Simulation summary

We ran HISS on the (100) surface of tetragonal Rb3Mn2Br7 in I4/mmm (7.9 Å thick) (remark: not the ground state) and found that its theoretical energy gap is 3.78 eV. We ran HISS on a 2D sheet of monoclinic V2CdCl6 in C2/m (2-layer) (remark: not the ground state) and found that its magnetic moment is 0.67 Bohr magnetons per atom. We ran HSE12 on a Sr(Ba) center in cubic Ba4Sb3 in I-43d (1 of 16 replaced) and found that its DOS within ~0.4 eV of EF is 0.790 states/eV per atom. When a v(N)^× center (site 1 of 3) in monoclinic Zr7C2N5 in C2/m (42-atom cell, μi = μi(pure element)) is calculated with r²SCAN+SOC (remark: doubtful: it includes the strain energy of another functional's geometry), the E_f is 3.39 eV.